Crystal	Case	Theory	Core-level Pt 4f7/2 binding energy (from the Fermi level, calibrated to one measured line) [eV]	Core-level Pt 4f7/2 binding-energy shift (relative to the substrate's own line) [eV]
bare Pt(111)	surface Pt atom (bonded to 9 Pt; level with the surface's top heavy atom; one of 16 alike)	PBEsol ΔSCF on r2SCAN+rVV10 geometries	70.71	-0.36